Crystal	Symmetry	System	Functional	Density of states within about 0.4 eV of the Fermi level [states/eV per atom]
triclinic Ge3 Mo8 Si3 Ti2	P1, triclinic	neutral missing Ti atom (V_Ti), 32-atom cell	HSE06	0.420